PBE predicts that cubic V6AlSb in Pm-3, cubic (on the lattice of Nb6AlSb) has an average DOS within approximately ±0.2 eV of the Fermi level of 1.617 states/eV per atom.
LDA predicts that CoCu in P-6m2 has a magnetic moment of 0.77 μB/atom.
PBEsol gives MgPb2TeO6 in Fm-3m a lowest ω_opt(Γ) (< 0 if imaginary) of -117.3 cm^-1.
RPBE predicts that hcp magnesium metal in P63/mmc, hexagonal (at 1.5 GPa) has a c-axis resistivity scaling figure of merit (ρ0λ) of 9.212 10⁻¹⁶ Ω m².